Calculated properties

At the r2SCAN meta-GGA level, fluorine incorporated in place of oxygen in an amorphous In-Ga-O network (In-to-Ga ratio of 1 to 1) (in place of an O atom that had two Ga neighbors at 1.84 and 1.86 Å and one In neighbor at 2.08 Å) (remark: a learned potential made the glass; not checked against measurements; one site in one model) shows a reaction energy for filling the oxygen vacancy with ½F2 (charge state 0 → +1, Fermi level at the CBM, negative if favorable) of -4.80 eV and a reaction energy for filling the oxygen vacancy with ½F2 (charge state +2 → +1, Fermi level at the CBM, negative if favorable) of -3.71 eV.
According to rev-vdW-DF2, Mg substituting for one Ni atom at a depth of 1.7 Å in Ni/Si-terminated NiSi(111) (indexed with b < a < c, Mg off-site after relaxation) (remark: this method missed its lab check on pure metals; a host atom moved far off its site; metastable, as a structure with a displaced host atom lies lower) has a substitution energy ΔE_sub (Mg source: solid Mg, Ni sink: bulk ferromagnetic Ni) of 1.73 eV and an E_seg (vs. equivalent site 4.0 Å deep, negative when this site is preferred) of -0.71 eV.
At the ωB97M(2)//PBE0-D3(BJ) level, gaseous LaBr (remark: a ground state's spin is unsure) shows an energy of the triplet relative to the singlet of 11.1 kJ/mol.
At the PBEsol on r2SCAN geometries level, slip by 1/6[11-2] on (111) in BAs (space group F-43m) (in the glide set, under 3% tensile strain along the plane's normal, counting the work against that constant stress) (remark: not checked against measurements) shows an unstable stacking fault energy γ_usf with relaxation only normal to the slip plane of 2195 mJ/m² and a generalised stacking fault energy at complete slip, with relaxation restricted to the normal direction of -7.1 mJ/m².
At the RPBE//r2SCAN+rVV10 level, the reaction Sn* + 4 F* + H(Me2amd)(g) → Sn vacancy + SnF3(Me2amd)(g) + HF(g) (Me2amd = N,N'-dimethylacetamidinate) at a top Sn atom (originally bonded to 6 F) on SnF4(001) (1.65 nm² cell) (remark: r2SCAN+rVV10 missed its lab check on which materials etch) shows an overall reaction energy per atom removed of 1.06 eV.
According to HSE06 on r2SCAN geometries, an O atom (bonded to 3 In and 1 Zn; 2.86 Å from the defect) at interstitial H (charge -1; as a hydroxyl; nearest metals Zn at 2.4 Å, Ga at 2.4 Å, Zn at 2.7 Å, In at 3.1 Å and In at 3.3 Å) in amorphous InGaZnO4 (remark: such values missed their lab check; a learned potential made the glass; metals trap two of the electrons, and in HSE06 such forms are almost never as stable as charge +1; includes a lasting rearrangement of the glass) has a C_Q (e²qQ/h) of ¹⁷O of -2.14 MHz.
At the r2SCAN-D4//ωB97X-D3(BJ) level, bond scission in a free Ni(CO)(PH3) molecule to form Ni(CO) and PH3 (remark: not checked against measurements) shows a BDE at 0 K of 1.71 eV.
At the r2SCAN+rVV10 level, initially bare Cu(110), after adsorbing 5.6 Cl per nm² (0.72 nm² cell) shows a number of back bonds broken in the simulation cell of 0.0.
At the RPBE//rev-vdW-DF2 level, the reaction of adsorbed NH with adsorbed O to give adsorbed OH and adsorbed N on the (110) surface of RhAl terminated by both Al and Rh (remark: not checked against measurements) shows a reaction energy with each species adsorbed separately of 1.09 eV.
According to ωB97M-V//ωB97X-D3(BJ), WOBr2⁺ → WOBr⁺ + Br (gas phase) (remark: not checked against measurements) has a ΔE_diss(0 K) of 3.78 eV.
According to ωB97M-V/C-PCM//B3LYP-D4, the aqueous cleavage of the Si-F bond of Si(OH)3-F by HO2⁻ (keeping its O-O bond) (3 further explicit waters, etchant at 1 mol/L, associative path) (remark: this method missed its lab check) has a Gibbs energy of activation at 25 °C taken as the largest increase from the reactants or any preceding minimum of 28.9 kJ/mol and a decadic logarithm of the Eyring–Polanyi rate per bond in s⁻¹ at 25 °C with etchant at 1 mol dm⁻³ of 7.7.
According to r2SCAN+rVV10//rev-vdW-DF2, the reaction SiN(CH3)2* → N(CH3)2* + Si* on Si-terminated IrSi(011) (axes b < a < c) (remark: the same calculation in rev-vdW-DF2 missed its lab check) has an activation energy from the adsorbed reactant of 0.23 eV.
According to RPBE//r2SCAN+rVV10, the removal of one surface atom as SiF4(g) on α-quartz SiO2(0001) with 9.7 geminal silanols per nm², after adsorbing 2.8 HF per nm² (1.44 nm² cell) (remark: not checked against measurements; an upper bound) has a removal energy at the easiest site found, with any ligands taken from the surface of 11.67 eV.
According to HSE06 on r2SCAN geometries, an In atom (bonded to 6 O; 3.54 Å from the defect) at an O vacancy (charge +2; the missing O was bonded to 1 In and 2 Ga; nearest metals Ga at 2.2 Å, In at 2.3 Å, Ga at 2.4 Å, Ga at 3.4 Å and Zn at 3.5 Å) in amorphous oxide with a metal composition of In:Ga:Zn = 2:3:1 (remark: such values missed their lab check, which had only other elements; a learned potential made the glass) has a C_Q(¹¹⁵In) of -106 MHz.
At the HSE06 hybrid DFT level, N on O's site next to Si on In's site in bixbyite In2O3 (space group Ia-3) (charge +1, spin 1/2, on the In site with 6 O at a mean 2.19 Å, about C1 symmetry, nucleus: N with 3 In at 2.08 to 2.14 Å, part of the defect and with the most spin) (remark: this charge is never the stable one) shows a principal component of A(¹⁴N) with the smallest absolute value of -9.62 MHz, a ¹⁴N principal hyperfine coupling constant (middle by magnitude) of -10.0 MHz, a ¹⁴N HFC tensor principal value of greatest magnitude of 111 MHz and a core-polarization contribution to the ¹⁴N isotropic hyperfine coupling constant of -42.3 MHz.
According to r2SCAN meta-GGA, the hcp Ru(0001) / D023 Al3Zr(114) junction (written bottom/top, 28:3 surface unit cells matched, mismatch strain up to 1.1%, each crystal twisted by 13° from the previous one (close-packed rows)) (remark: an idealized interface) has a Bader charge per area on the lower Ru (positive = electron loss) of -8.9 e/nm² and a Bader net charge per unit area, upper Al3Zr of 8.9 e/nm².